| formula | symmetry | case | method | remark | result |
|---|---|---|---|---|---|
| a-SiO_x with x = 1.75 (simulation cell: Si40O70) | - | reaction Si-Si + HF → Si-F + H-Si of one molecule with one Si-Si bond, at one representative 2.32 Å bond, attacked Si coordinated to 3 O and 1 Si, leaving Si coordinated to 3 O and 1 Si at 104°, 114° and 115° to that bond | transition-state theory on r²SCAN+rVV10 | not checked against measurements; the glass is a bond-switching model; other bonds change too; no tunnelling or back reaction | log10 prefactor (s⁻¹, incl. ZPE term, 900 °C) 12.4 |
| an extra K atom in amorphous TiSi2O6 | - | charge +1, mean over cells' lowest sites | r²SCAN | this method missed its lab check; a learned potential made the glass | d_NN of K 2.79 Å |
| clean Ru(0001) surface | - | reaction [C4H4S]* + Ru(tmm)(CO)3 → [C4H4S]Ru(tmm)(CO)2* + CO (Ru(tmm)(CO)3 = tricarbonyl(trimethylenemethane)ruthenium) at a full inhibitor layer of thiophene (bound by thiophene → C4H4S*; 2.5 per nm²), 1.57 nm² supercell | r²SCAN+rVV10 | not checked against measurements; an unconfirmed saddle | transition-state energy referenced to the reactants at infinite separation -0.23 eV; energy barrier with respect to the adsorbed state 0.63 eV |
| gaseous GaMe2I | - | name: iododimethylgallium | ωB97M-V//ωB97X-D3(BJ) | - | proportion of I 5p character in the vertically ionised molecular orbital 86 %; proportion of C 2p character in the vertically ionised molecular orbital 11 %; RMS radius of the vertically ionized orbital 1.9 Å |
| dissociative electron ionisation of an isolated Si(CF3)F2 molecule into Si(CF3)F⁺, atomic fluorine and 2 outgoing electrons | - | - | ωB97M-V//ωB97X-D3(BJ) | not checked against measurements | thermochemical reaction threshold ΔE(0 K) 14.53 eV |
| an O vacancy holding two H in amorphous In-Ga-Zn oxide (In:Ga:Zn = 4:2:3) | - | mean over sites | HISS | a learned potential made the glass; not checked against measurements; in r2SCAN it would probably ionise first at some sites; a larger cell would probably lower r2SCAN's barrier at most sites | min. single-hop barrier (2 metal-bound H → H2, charge 0) 1.70 eV |
| HF adsorbed at 1.1 nm⁻² on fluorinated bixbyite In2O3(111) bearing 3.4 bridge-bonded F per nm² | - | 1.78 nm² surface cell | r²SCAN+rVV10 | a rebuilt layer, which a real surface needn't reach | initial mean Bader charge of surface O later bonded to 1 added H -1.25 e; post-modification mean Bader charge of surface O bound to 1 added H -1.27 e; d_bb(O–In), mean over intact back bonds, before modification, surface O bonded to 1 added H 2.134 Å; average backbond length to In after the modification for surface O bound to 1 of the added H (intact backbonds only) 2.154 Å |
| aluminum-doped HfO2 in the polar Pca2_1 phase, Al on 6.25% of cation sites with compensating V_O on 1.56% of O sites | - | (001) film, in-plane biaxial strain +2%, a single quasi-random Hf30Al2O63 configuration | LDA | not checked against measurements | lattice parameter a 5.270 Å; cell length b 5.058 Å; cell length c 4.928 Å |
| zinc-blende boron nitride | - | hydrogen interstitial defect, defect charge of +1 | r²SCAN | such values missed their lab check, which had only other elements | initial-state B 1s core-level shift ΔE_B with respect to the perfect crystal for the atom at 1.4 Å from the defect centre 1.88 eV; B 1s core-electron binding energy shift ΔCEBE referenced to defect-free bulk (initial-state model, mean of 2 atoms at a distance of 1.9 Å from the defect centre) 0.72 eV; B 1s core-electron binding energy shift ΔCEBE referenced to defect-free bulk (initial-state model, mean of 3 atoms at a distance of 2.3 Å from the defect centre) 0.86 eV; initial-state B 1s core-level shift ΔE_B with respect to the perfect crystal for the atom at 2.7 Å from the defect centre 0.83 eV; initial-state B 1s core-level shift ΔE_B with respect to the perfect crystal for the atom at 3.2 Å from the defect centre 0.90 eV |
| amorphous mixed oxide of indium, gallium and zinc in the atomic proportions 3:1:1 | - | O atom (bonded to 4 Zn; 3.02 Å from the defect) at an O vacancy (charge 0; the missing O was bonded to 1 In and 3 Zn; nearest metals In at 1.2 Å, Zn at 2.0 Å, Zn at 2.4 Å, Zn at 2.8 Å and Zn at 3.3 Å) | LAK on r²SCAN geometries | such values missed their lab check; a learned potential made the glass; the sign means little, as η is near 1 | C_Q (e²qQ/h) of ¹⁷O 0.86 MHz |
| the second intermediate in the aqueous cleavage of the Si-F bond of Si(OSiH3)2(OH)-F (a cluster model of fluorinated SiO2) by water (helped by HF) | - | 3 further explicit waters, etchant at 1 mol/L, associative path; at this point: adduct | B3LYP-D4/C-PCM | - | Si-F bond distance (bond to the leaving group) 1.740 Å |
| NH3 on (010)-oriented NiSi with a mixed Ni/Si terminating layer (crystal axes chosen so that b < a < c) | - | - | r²SCAN+rVV10//rev-vdW-DF2 | the same calculation in rev-vdW-DF2 missed its lab check on binding energies | ΔG_ads (harmonic approximation, 200 °C, 10 Pa) -0.12 eV; ΔG_ads (harmonic approximation, 300 °C, 10 Pa) 0.11 eV; ΔG_ads (harmonic approximation, 400 °C, 10 Pa) 0.34 eV |
| post-reaction complex in the gas-phase reaction of SiCl3(CH2CH2CH3) with Si(O)(OSiH3)3 to give SiCl3(CHCH2CH3) and Si(OH)(OSiH3)3 | - | doublet; second reactant: a molecular model of a non-bridging oxygen, which is an Si-O radical; surface modeled: silica | ωB97X-D3(BJ) | - | S_rel (298 K, 1 bar, separated reactants as zero) -198.7 J/(mol K); Hirshfeld group charge Q of the atoms originating from the first reactant 0.25 e; spin density summed over the first reactant's atoms 0.98 |
| amorphous mixed oxide of indium, gallium and zinc in the atomic proportions 5:1:6 | - | Zn atom (bonded to 5 O; 3.90 Å from the defect) at an O vacancy holding one H (charge -1; as H on metal; the missing O was bonded to 1 In, 1 Ga and 1 Zn; nearest metals Ga at 1.6 Å, In at 2.2 Å, Zn at 2.9 Å, In at 3.3 Å and In at 3.5 Å) | r²SCAN | not checked against measurements; a learned potential made the glass; it may ionize in a larger cell; metals trap two of the electrons, and in HSE06 such forms are almost never as stable as charge +1; without the cell's charged background, about 0.2 eV higher per unit of positive charge; with the core hole its sign may differ | initial-state chemical shift of the Zn 1s binding energy from its mean in the defect-free film -0.05 eV; initial-state zinc 1s core-electron binding energy minus that of the same atom without the defect 0.03 eV |
| gas-phase dissociation BMe(NEt2) → BMe + NEt2 | - | - | ωB97M-V//ωB97X-D3(BJ) | not checked against measurements | bond dissociation energy (BDE) at 0 K 3.97 eV |
| GaN (space group P63mc) doped with 2.7×10²¹ cm⁻³ Cd (6.25% of the Ga sublattice) | - | neutral dopants on a regular lattice, r2SCAN cell of the dopant-free crystal, SOC off | TASK on r²SCAN geometries | not checked against measurements; its carriers are neither clearly free nor bound | total magnetic moment per dopant 1 μB; magnetisation projected onto the Cd atom 0.08 μB; magnetic moment on the ligands of Cd 0.72 μB |
| wurtzite GaN | P63mc | F on N's site next to a vacancy of Ga, net spin 1 μB at charge +2 and 2 μB at charge +1 | HISS | the spin is unsure; may be a broken-symmetry spin state | configuration-coordinate difference ΔQ between the q = +2 and q = +1 equilibrium geometries 1.96 amu^½ Å; largest atomic displacement between the +2 and +1 charge states 0.17 Å |
| Si3Ge:Sb (P-4m2, 12.5% of Ge sites, [Sb] = 1.5×10²¹ cm⁻³) | - | ordered-alloy model without spin-orbit coupling, periodic arrangement of neutral dopant atoms, undoped bulk r2SCAN cell dimensions | TASK on r²SCAN geometries | the same calculation in HSE06 missed its lab check | electron effective mass from the plasma frequency (undoped host, rigid bands, same n) 0.453 m0; unscreened plasma energy of the undoped host in the rigid-band approximation at the same electron concentration 2.14 eV |
| amorphous mixed oxide of indium, gallium and zinc in the atomic proportions 1:4:1 | - | Ga atom (neighbours O at 1.81, 1.81 and 1.86 Å; nearest metal In at 2.83 Å; 3.08 Å from the defect) at an O vacancy holding one H (charge 0; as H on metal; the missing O was bonded to 3 Ga; nearest metals Ga at 1.8 Å, Ga at 2.0 Å, Ga at 2.3 Å, In at 2.9 Å and Zn at 3.1 Å) | r²SCAN | a learned potential made the glass; the structure isn't a minimum in HSE06; this form is never the stable one in HSE06 | spin-up minus spin-down s-electron count in the atomic PAW sphere 0.014 electrons; p component of the local spin magnetization in the PAW sphere 0.040 electrons; d-orbital spin population in the atom's PAW sphere 0.016 electrons |
| tetragonal (P42/nmc) Hf0.25Zr0.75O2 with Sc on 6.25% of the cation sites and compensating vacancies on 1.56% of the O sites | - | stress-free, one quasi-random Zr23Hf7Sc2O63 cell | r²SCAN+rVV10 | - | average Born effective charge of Sc 3.96 e; average Born effective charge of Zr 5.41 e; average Born effective charge of Hf 5.30 e; average Born effective charge of O -2.69 e |
| ScAl7N8 | Cm | Cr on Sc's site, an ordered alloy | r²SCAN | - | number of singly occupied orbitals in the +3 charge state 0.0; number of singly occupied orbitals in the +2 charge state 1; number of singly occupied orbitals in the +1 charge state 2; number of singly occupied orbitals in the 0 charge state 3; number of singly occupied orbitals in the -1 charge state 4; number of singly occupied orbitals in the -2 charge state 5 |
| zinc-blende SiGe | F-43m | vacancy of Si next to interstitial F, an ordered alloy, net spin 1 μB at charge 0 and 2 μB at charge -1 | HSE06 | the same atoms are lower as another defect; the spin is unsure; such values missed their lab check | relaxation energy in charge state 0, from the equilibrium geometry of charge state -1 0.14 eV; Huang–Rhys S of the final charge state 0 after a vertical transition at the geometry of charge state -1 12; accepting-mode phonon energy ħΩ for charge state 0, along the 0/-1 configuration coordinate 11 meV; relaxation energy in charge state -1, from the equilibrium geometry of charge state 0 0.15 eV; Huang–Rhys S of the final charge state -1 after a vertical transition at the geometry of charge state 0 12; accepting-mode phonon energy ħΩ for charge state -1, along the 0/-1 configuration coordinate 12 meV |
| B substituting for Si at the Σ5 (310)[001] symmetric tilt grain boundary in fluorite CoSi2 | - | 1.12 solute atoms per nm² | PBEsol | not checked against measurements; a lower structure may exist | minimum E_seg with respect to an equivalent bulk CoSi2 site (negative if bound) -1.69 eV |
| second transition state in the aqueous oxidation of the Ge-Si bond of GeH2-Si on an edge of a ten-atom cage cut from silicon and capped with H, as on a (100) face, with Si elsewhere (a cluster model of SiGe) by HO2⁻ | - | 3 further explicit waters, etchant at 1 mol/L, multistep oxidation; at this point: Ge-O forms, Ge-Si breaks and O-O breaks | ωB97M-V/SMD//B3LYP-D4 | - | Ge(central)–Si(leaving) Wiberg index 0.33; IAO-derived charge of the germanium center -0.17 e; IAO charge on the leaving Si 0.58 e; WBI of the forming Ge–O bond 0.16 |
| gaseous Htriaz | - | name: 1,3-diisopropyltriazene | ωB97M-V//ωB97X-D3(BJ) | more diffuse functions might bind the anion more; the ion is at best metastable | adiabatic electron affinity -0.63 eV |
| 4H-silicon carbide | - | nitrogen atom occupying a carbon lattice site, 4H polytype, C(h) site, q = +1, no phonon-carrier scattering, defect concentration 1×10²⁰ cm⁻³, T = 300 K, RTA | r²SCAN + T-matrix and Boltzmann transport | this method missed its lab check on dopants that give free carriers; the defect's scattering is probably a little low | frequency below which phonons contribute 50% of κ_L 4.8 THz; phonon MFP Λ at κ_cum/κ_L = 50% 880 nm |
| GaAs | F-43m | Si on As's site at the Ga core of the 90° Shockley partial, Burgers vector 1/6⟨112⟩, line along ⟨110⟩, glide plane (111), core structure: glide set, with the double-period reconstruction, one defect per 16.0 Å of line | HSE06 on r²SCAN geometries | not checked against measurements | thermodynamically stable defect charge state at the core, midgap Fermi level 1 e; equilibrium charge state q in the bulk for E_F = E_VBM + E_g/2 -1 e |
| cleavage of iodine from surface-bound SiICH3, with SiCH3 and I both staying adsorbed, on C54-TiSi2(111) terminated by silicon | - | - | harmonic transition-state theory on rev-vdW-DF2 | this method missed its lab check on barriers | log10 k_f(200 °C) in s⁻¹ 9.5; log10 k_f(300 °C) in s⁻¹ 10.1; log10 k_f(400 °C) in s⁻¹ 10.5; log10 of the backward rate constant in site⁻¹ s⁻¹ at 300 °C and unit coverages 8.3 |
| InGaZnO4 (IGZO) | P2/m | vacancy–zinc complex (V_O–Zn_Ga), host with row-type Ga–Zn order, defect in charge state -1 on the O site (neighbors: 2 Ga at 1.88–2.15 Å, 2 Zn at 1.97 Å) | r²SCAN | such values missed their lab check | initial-state O 1s core-level shift ΔE_B with respect to the perfect crystal for the atom at 2.2 Å from the defect centre -0.37 eV; initial-state O 1s core-level shift ΔE_B with respect to the perfect crystal for the atom at 2.4 Å from the defect centre -0.62 eV; O 1s core-electron binding energy shift ΔCEBE referenced to defect-free bulk (initial-state model, mean of 2 atoms at a distance of 2.6 Å from the defect centre) -0.80 eV; O 1s core-electron binding energy shift ΔCEBE referenced to defect-free bulk (initial-state model, mean of 2 atoms at a distance of 3.2 Å from the defect centre) -0.07 eV; average initial-state O 1s core-level shift (CLS, binding-energy scale) from pristine bulk for 3 atoms in the shell 3.3 Å from the defect center, lower in value of the shell's 2 environments -0.39 eV; initial-state O 1s core-level binding energy shift relative to the pristine crystal for an atom 3.3 Å from the defect center (higher value of 2 inequivalent site types at that distance) -0.35 eV |
| vacant O site near the boundary between non-crystalline HfO2 and non-crystalline InGaZn4O7 | - | 1.0 angstroms inside the HfO2 (amorphous) from interface 1 | TASK | one site in one model; one charge is only metastable; the defect moves or rebonds away from this site; a lower structure may be missing; the same calculation in HSE06 missed its lab check | Fermi level above the amorphous InGaZn4O7 VBM at which charge states +2 and +1 have equal formation energy 4.43 eV; Fermi level above the amorphous InGaZn4O7 VBM at which charge states +2 and 0 have equal formation energy 3.23 eV |
| In adatom on free-standing monolayer 2H-MoS2 | - | - | HSE06 | such sites, shapes and spins missed their lab check | height of the In atom above the outermost atomic plane (q = 0) 2.26 Å; q_Bader(In), charge state 0 0.74 e |
| gas-phase dissociative ionization e⁻ + SiMe2Br → SiMeBr⁺ + CH3 + 2 e⁻ | - | - | ωB97M-V//ωB97X-D3(BJ) | not checked against measurements | thermochemical reaction threshold ΔE(0 K) 10.76 eV |